Task: estimate the r2SCAN+U result for V_{Fe}[0] in FeAlF₅ [Immm] (Fe-rich).
Answer: formation energy 3.98 eV

Task: estimate the r2SCAN+D4 result for V_{Te}[0] in Ga₂GeTe₂ [P3m1] (Te-rich).
Answer: formation energy 2.88 eV